Computed values

Crystal, Case, Functional, Remark, Arrhenius E_a of the reaction from the adsorbed state at 250 °C [eV], "Common logarithm of the forward reaction rate coefficient (per second, from the adsorbed state) at 250 °C", log10(k_rev/s⁻¹) at 250 °C, "Base-10 logarithm of the reactive sticking coefficient, 250 °C"
"methylated a-SiO2 slab modeling SiOCH, bearing 2.8 Si-CH3 groups and 1.4 OH groups per nm²", "reaction OH* + HexSH → C6H13S* + H2O (HexSH = hexanethiol), in-plane cell area 1.45 nm², pressure of the gas 10 Pa", transition-state theory on optB88-vdW//r2SCAN+rVV10, r2SCAN+rVV10 missed its lab check on sticking probabilities; one patch of a glass that a learned potential made; the slab may have a lower form, 1.74, -4.9, 2.7, -12.9